First-principles data

At the r²SCAN level, the (001) surface of Hf16NiAg8Te7 in P4mm (slab: large) shows a CH$_3$ adsorption energy (r2SCAN) of 0.27 eV.